## a-SiO2 (4.1 Si-CH3/nm²), reaction C-H* + RuO4 → C-(RuO4·H)*, 1.45 nm² supercell
r2SCAN+rVV10 results
remark: this method missed its lab check on barriers; may include the release of crowding strain; one patch of a glass that a learned potential made; the slab may have a lower form
apparent activation energy relative to the separated reactants: 0.83 eV